First-principles data

formula & symmetry & method & result \\
\hline
Cu3Sn & I4/mmm, no. 139 & r²SCAN & avg. Bader vol. (Cu) 12.7 Å^3; avg. Bader vol. (Sn) 17.8 Å^3 \\
SrTi2Ir2 & I4/mmm, no. 139 & r²SCAN & avg. Bader vol. (Sr) 17.8 Å^3; avg. Bader vol. (Ti) 11.2 Å^3; avg. Bader vol. (Ir) 30.4 Å^3 \\
Sr2Pd4SnBi3 & P-4m2, no. 115 & r2SCAN+rVV10 & avg. Bader vol. (Sr) 20.3 Å^3; avg. Bader vol. (Pd) 23.6 Å^3; avg. Bader vol. (Sn) 25.4 Å^3; avg. Bader vol. (Bi) 28.3 Å^3 \\
YAu4Sn2 & R-3m, no. 166 & r²SCAN & avg. Bader vol. (Y) 15.4 Å^3; avg. Bader vol. (Au) 25.1 Å^3; avg. Bader vol. (Sn) 19.3 Å^3 \\
Sr3Sn2Si2 & Immm & r²SCAN & avg. Bader vol. (Sr) 21.6 Å^3; avg. Bader vol. (Sn) 42.3 Å^3; avg. Bader vol. (Si) 29.2 Å^3 \\
Hf2PtGe2 & C2/m, no. 12 & r²SCAN & avg. Bader vol. (Hf) 14.7 Å^3; avg. Bader vol. (Pt) 22.0 Å^3; avg. Bader vol. (Ge) 18.6 Å^3 \\
Sr3Co(CN)3 & P63/m, no. 176 & r²SCAN & avg. Bader vol. (Sr) 19.1 Å^3; avg. Bader vol. (Co) 20.3 Å^3; avg. Bader vol. (C) 11.6 Å^3; avg. Bader vol. (N) 20.2 Å^3 \\
K2NiSb2 & Cmcm, no. 63 & r2SCAN+rVV10 & avg. Bader vol. (K) 22.9 Å^3; avg. Bader vol. (Ni) 17.5 Å^3; avg. Bader vol. (Sb) 44.2 Å^3 \\
C8H18N3OP & P-1 & r2SCAN+rVV10 & avg. Bader vol. (C) 9.2 Å^3; avg. Bader vol. (H) 6.4 Å^3; avg. Bader vol. (P) 3.3 Å^3; avg. Bader vol. (O) 17.4 Å^3; avg. Bader vol. (N) 15.5 Å^3 \\
NbPdPt6 & Fmmm, no. 69 & r²SCAN & avg. Bader vol. (Nb) 11.7 Å^3; avg. Bader vol. (Pd) 14.2 Å^3; avg. Bader vol. (Pt) 16.2 Å^3 \\
Rb3Tl3CuCl8 & C2/m, no. 12 & r2SCAN+U+rVV10 & avg. Bader vol. (Rb) 27.7 Å^3; avg. Bader vol. (Tl) 32.8 Å^3; avg. Bader vol. (Cu) 11.1 Å^3; avg. Bader vol. (Cl) 32.6 Å^3 \\
YFe2B2C & I4/mmm, no. 139 & r²SCAN & avg. Bader vol. (Y) 13.2 Å^3; avg. Bader vol. (Fe) 12.2 Å^3; avg. Bader vol. (B) 8.1 Å^3; avg. Bader vol. (C) 14.4 Å^3 \\
Sr4PbO6 & R-3c, no. 167 & r²SCAN & avg. Bader vol. (Sr) 17.1 Å^3; avg. Bader vol. (Pb) 13.2 Å^3; avg. Bader vol. (O) 15.8 Å^3 \\
CuCo3Sn2S8 & Imm2, no. 44 & r²SCAN & avg. Bader vol. (Cu) 14.3 Å^3; avg. Bader vol. (Co) 11.1 Å^3; avg. Bader vol. (Sn) 14.2 Å^3; avg. Bader vol. (S) 21.6 Å^3 \\
C8H12N2O2 & P21/c, no. 14 & r2SCAN+rVV10 & avg. Bader vol. (C) 8.8 Å^3; avg. Bader vol. (H) 5.8 Å^3; avg. Bader vol. (O) 15.2 Å^3; avg. Bader vol. (N) 8.7 Å^3 \\
TiPtCu & I4mm, no. 107 & r²SCAN & avg. Bader vol. (Ti) 9.3 Å^3; avg. Bader vol. (Pt) 20.7 Å^3; avg. Bader vol. (Cu) 13.1 Å^3 \\
Sr2MgUO6 & P21/c & r²SCAN & avg. Bader vol. (Sr) 16.4 Å^3; avg. Bader vol. (Mg) 4.7 Å^3; avg. Bader vol. (U) 13.7 Å^3; avg. Bader vol. (O) 14.4 Å^3 \\
KAlP2O7 & P21/c, no. 14 & r²SCAN & avg. Bader vol. (K) 19.5 Å^3; avg. Bader vol. (Al) 3.2 Å^3; avg. Bader vol. (P) 2.8 Å^3; avg. Bader vol. (O) 15.2 Å^3 \\
CaNiF4 & I4/mcm, no. 140 & r2SCAN+U & avg. Bader vol. (Ca) 11.0 Å^3; avg. Bader vol. (Ni) 9.9 Å^3; avg. Bader vol. (F) 13.3 Å^3 \\
CaMnFeAs2 & I-4m2 & r²SCAN & avg. Bader vol. (Ca) 14.8 Å^3; avg. Bader vol. (Mn) 12.8 Å^3; avg. Bader vol. (Fe) 13.5 Å^3; avg. Bader vol. (As) 28.0 Å^3 \\
CrFe4Pt & F-43m, no. 216 & r²SCAN & avg. Bader vol. (Cr) 11.4 Å^3; avg. Bader vol. (Fe) 11.4 Å^3; avg. Bader vol. (Pt) 20.4 Å^3 \\
CuCr4SnSe8 & F-43m & r²SCAN & avg. Bader vol. (Cu) 16.4 Å^3; avg. Bader vol. (Cr) 10.9 Å^3; avg. Bader vol. (Sn) 23.7 Å^3; avg. Bader vol. (Se) 27.8 Å^3 \\
Ca3AgP & Pnma, no. 62 & r2SCAN+rVV10 & avg. Bader vol. (Ca) 16.1 Å^3; avg. Bader vol. (Ag) 47.0 Å^3; avg. Bader vol. (P) 41.6 Å^3 \\
NaAgNpBr6 & P-31c, no. 163 & r2SCAN+U & avg. Bader vol. (Na) 9.5 Å^3; avg. Bader vol. (Ag) 20.9 Å^3; avg. Bader vol. (Np) 19.7 Å^3; avg. Bader vol. (Br) 38.4 Å^3 \\
Sr2HfPd3Sb4 & P-4m2, no. 115 & r²SCAN & avg. Bader vol. (Sr) 19.8 Å^3; avg. Bader vol. (Hf) 17.8 Å^3; avg. Bader vol. (Pd) 23.6 Å^3; avg. Bader vol. (Sb) 29.0 Å^3 \\
Zn2InVO6 & C2/c & r²SCAN & avg. Bader vol. (Zn) 10.5 Å^3; avg. Bader vol. (In) 12.2 Å^3; avg. Bader vol. (V) 7.3 Å^3; avg. Bader vol. (O) 13.8 Å^3 \\
AgMnP2Se6 & C2, no. 5 & r2SCAN+rVV10 & avg. Bader vol. (Ag) 18.9 Å^3; avg. Bader vol. (Mn) 11.9 Å^3; avg. Bader vol. (P) 14.6 Å^3; avg. Bader vol. (Se) 29.2 Å^3 \\
La2Pd3GaAl4 & P-4m2 & r²SCAN & avg. Bader vol. (La) 22.3 Å^3; avg. Bader vol. (Pd) 29.4 Å^3; avg. Bader vol. (Ga) 23.6 Å^3; avg. Bader vol. (Al) 10.7 Å^3 \\
Ba3Ag2Zn2P4 & P-3m1, no. 164 & r2SCAN+rVV10 & avg. Bader vol. (Ba) 26.1 Å^3; avg. Bader vol. (Ag) 21.9 Å^3; avg. Bader vol. (Zn) 16.2 Å^3; avg. Bader vol. (P) 28.0 Å^3 \\
Ba2(O2)F2 & C2/m, no. 12 & r²SCAN & avg. Bader vol. (Ba) 24.6 Å^3; avg. Bader vol. (O) 14.2 Å^3; avg. Bader vol. (F) 16.9 Å^3 \\
GdGa & Cmcm, no. 63 & r²SCAN & avg. Bader vol. (Gd) 21.2 Å^3; avg. Bader vol. (Ga) 27.6 Å^3 \\
ZrGa3Al2 & Cmmm & r²SCAN & avg. Bader vol. (Zr) 15.4 Å^3; avg. Bader vol. (Ga) 19.5 Å^3; avg. Bader vol. (Al) 13.8 Å^3 \\